Formula & Space group & Case & Method & Remark & Result \\
\hline
monoclinic Mg3In3Ge2 (magnesium indium germanide) & Pm, monoclinic & - & DFT-PBEsol & - & N(E) within ~0.4 eV of E_F 0.382 states/eV per atom \\
Ti2Cr2CN3 & Cmmm & 1 + 1 superlattice & MACE-MPA-0 (machine-learned potential) & - & E_f -0.98 eV/atom \\
rhombohedral Bi2ScAlO6 (bismuth scandium aluminum oxide) & R3, rhombohedral & periodic 2/2 multilayer & LAK & doubtful: it includes the strain energy of another functional's geometry & E_f -2.43 eV/atom \\
TiZrGe & Cmcm & - & DFT-r2SCAN & - & atomic volume 18.4 Å^3/atom \\